Computed values

- isolated Ta adatom at the A-type step (square microfacet) of Ti(0001): DFT-PBEsol (remark: the adatom is metastable, as it's lower once it enters or rearranges the surface) first-neighbor distance to Ti at the foot of the step 2.58 Å, Hirshfeld local magnetic moment magnitude at the bottom of the step 0.00 μ_B